Calculated properties

crystal & system & method & remark & result \\
\hline
thermal ALD of W on W(110) from W(C6H6)2, then CH3CH2I, then H2 & doses: 10 Pa for 2 s then 100 Pa for 10 s then 100 Pa for 10 s, with 5 s purges & a mean-field microkinetic model on r2SCAN+rVV10//rev-vdW-DF2 (worse than guessing on published processes) & this model missed its lab check; the model has no sink for the precursor's carbon, so any that stays limits growth; no growth of W, with solid WC favoured; that may be false, as this functional puts deposition too far uphill & net W growth per cycle (200 °C) 0.00 atoms/nm²; net W growth per cycle (300 °C) 0.00 atoms/nm²; net W growth per cycle (400 °C) 0.00 atoms/nm² \\
AlN & point defect Sb$_{N}$, charge +1, spin 1/2, about C3v symmetry, nucleus: Al with 4 N at 1.88 to 1.89 Å, 4.56 Å from the atom with the most spin, mean of 6 alike & r2SCAN on HSE06 geometries & - & quadrupole coupling eQVzz/h of ²⁷Al 0.88 MHz; net spin on the atom (in its Voronoi cell) 0.002 electrons \\